DFT results

Compound & Space group & Functional & Result \\
\hline
Cu4In4Te3SeS4 & P1 & PBEsol & volume 24.2 Å^3/atom \\
Au₈InSn₂ & No. 12 & PBEsol & shortest nearest-neighbor distance 2.869 Å \\